A-lanthanum(III) oxide, Co atom occupying a La lattice site (CoLa), charge +2, spin 3, about Cs symmetry, nucleus: O with 1 Co at 1.79 Å and 3 La at 2.60 to 2.77 Å, 1.79 Å from the atom with the most spin, mean of 2 alike by r2SCAN on HSE06 geometries (remark: a lower, rearranged state exists) => quadrupole coupling eQVzz/h of ¹⁷O 2.17 MHz, net spin on the atom (in its Voronoi cell) 0.489 electrons
polar orthorhombic hafnium dioxide in No. 29, H–Ti complex (H(i)–Ti(Hf)), charge +2, spin 1/2, about C1 symmetry, nucleus: O with 3 Hf at 2.06 to 2.17 Å, 2.77 Å from the atom with the most spin by r2SCAN on HSE06 geometries (remark: the electron may be partly the host's own) => quadrupole coupling eQVzz/h of ¹⁷O 0.90 MHz, net spin on the atom (in its Voronoi cell) 0.033 electrons
rock salt magnesia, vacancy–B complex (VO–BMg), charge +2, spin 1/2, about Cs symmetry, nucleus: O with 6 Mg at 2.08 to 2.13 Å, 2.08 Å from the atom with the most spin, mean of 2 alike by r2SCAN on HSE06 geometries => quadrupole coupling eQVzz/h of ¹⁷O -0.50 MHz, net spin on the atom (in its Voronoi cell) 0.024 electrons
HfSiO4 in I41/amd, P on Si's site next to a vacancy of Si, charge 0, spin 1/2, about C1 symmetry, nucleus: O with 1 Si at 1.63 Å and 2 Hf at 2.13 to 2.23 Å, 2.66 Å from the atom with the most spin by PBEsol on HSE06 geometries (remark: the sign means little, as η is near 1) => quadrupole coupling eQVzz/h of ¹⁷O -2.30 MHz
monoclinic zirconium oxide in No. 14, Sr atom occupying a Zr lattice site (SrZr), charge -1, spin 1/2, about C1 symmetry, nucleus: O with 1 O at 2.09 Å and 4 Zr at 2.20 to 2.44 Å, 2.09 Å from the atom with the most spin by r2SCAN on HSE06 geometries (remark: this charge is never the stable one) => quadrupole coupling eQVzz/h of ¹⁷O -6.24 MHz, net spin on the atom (in its Voronoi cell) 0.408 electrons
ordered Hf0.5Zr0.5O2 in No. 7, Mg–C complex (MgHf–CO), polar orthorhombic phase, Hf and Zr in alternate (001) planes, charge +1, spin 1/2, on the O site with 2 Hf and 1 Zr at a mean 2.11 Å, about C1 symmetry, nucleus: O with 1 C at 1.41 Å, 2 Zr at 2.17 to 2.34 Å and 1 Mg at 2.31 Å, 1.41 Å from the atom with the most spin by r2SCAN on HSE06 geometries (remark: this charge is never the stable one) => quadrupole coupling eQVzz/h of ¹⁷O -7.61 MHz, net spin on the atom (in its Voronoi cell) 0.079 electrons
alpha-quartz silicon dioxide in No. 154, Na–Hf complex (Na(i)–Hf(Si)), charge 0, spin 1/2, about C1 symmetry, nucleus: O with 1 Si at 1.59 Å, 1 Hf at 2.03 Å and 1 Na at 2.25 Å, 2.03 Å from the atom with the most spin by r2SCAN on HSE06 geometries (remark: this charge is never the stable one) => quadrupole coupling eQVzz/h of ¹⁷O -2.63 MHz, net spin on the atom (in its Voronoi cell) 0.065 electrons
rutile TiO2 in P42/mnm, Pt on Ti's site, charge +1, spin 1/2, about C1 symmetry, nucleus: O with 1 Pt at 1.97 Å and 2 Ti at 1.98 Å, 2.76 Å from the atom with the most spin by r2SCAN on HSE06 geometries => quadrupole coupling eQVzz/h of ¹⁷O -6.62 MHz, net spin on the atom (in its Voronoi cell) 0.035 electrons
alpha-aluminium oxide, Ca atom occupying an Al lattice site (CaAl), charge +2, spin 3/2, about C3 symmetry, nucleus: O with 4 Al at 1.85 to 1.99 Å, 2.65 Å from the atom with the most spin, mean of 3 alike by r2SCAN on HSE06 geometries (remark: the ground state is unsure) => quadrupole coupling eQVzz/h of ¹⁷O 1.89 MHz, net spin on the atom (in its Voronoi cell) 0.032 electrons
tetragonal strontium titanium oxide, Ru atom occupying a Ti lattice site (RuTi), charge +2, spin 1, about C1 symmetry, nucleus: O with 1 Ru at 1.87 Å, 1 Ti at 2.12 Å and 3 Sr at 2.71 to 2.81 Å, 1.87 Å from the atom with the most spin by r2SCAN on HSE06 geometries (remark: some of the distortion may be the host's own; the sign means little, as η is near 1) => quadrupole coupling eQVzz/h of ¹⁷O 2.89 MHz
wurtzite zinc(II) oxide, S atom occupying an O lattice site (SO), charge +1, spin 1/2, about C1 symmetry, nucleus: O with 4 Zn at 1.96 to 1.98 Å, 3.24 Å from the atom with the most spin by r2SCAN on HSE06 geometries (remark: this charge is never the stable one; not fully relaxed; probably depends on the cell's size; sensitive to the k-mesh) => quadrupole coupling eQVzz/h of ¹⁷O -1.15 MHz, net spin on the atom (in its Voronoi cell) 0.019 electrons
β-gallia in No. 12, Sn–Fe complex (SnGa–FeGa), charge +1, spin 5/2, on the Ga site with 6 O at a mean 2.00 Å and the Ga site with 6 O at a mean 2.00 Å, about C1 symmetry, nucleus: O with 3 Ga at 1.87 to 2.08 Å and 1 Fe at 2.12 Å, 2.12 Å from the atom with the most spin by r2SCAN on HSE06 geometries => quadrupole coupling eQVzz/h of ¹⁷O -2.40 MHz, net spin on the atom (in its Voronoi cell) 0.082 electrons
zircon-type ZrSiO4, H–Y complex (H(i)–Y(Zr)), charge -1, spin 1/2, about C1 symmetry, nucleus: O with 1 Si at 1.61 Å and 2 Zr at 2.18 to 2.20 Å, 2.2 Å from the atom with the most spin by PBEsol on HSE06 geometries (remark: this charge is never the stable one; the sign means little, as η is near 1) => quadrupole coupling eQVzz/h of ¹⁷O -2.39 MHz
cubic yttrium(III) oxide, Si–N complex (SiY–NO), charge -1, spin 1/2, on the Y site with 6 O at a mean 2.28 Å, about C1 symmetry, nucleus: O with 4 Y at 2.21 to 2.30 Å, 4.17 Å from the atom with the most spin by PBEsol on HSE06 geometries (remark: this charge is never the stable one; the sign means little, as η is near 1) => quadrupole coupling eQVzz/h of ¹⁷O 0.83 MHz
bixbyite indium sesquioxide in No. 206, Os atom occupying an In lattice site (OsIn), charge +3, spin 1, on the In site with 6 O at a mean 2.19 Å, about C2 symmetry, nucleus: O with 1 Os at 2.08 Å and 3 In at 2.16 to 2.30 Å, 2.08 Å from the atom with the most spin, mean of 2 alike by r2SCAN on HSE06 geometries => quadrupole coupling eQVzz/h of ¹⁷O -2.71 MHz, net spin on the atom (in its Voronoi cell) 0.033 electrons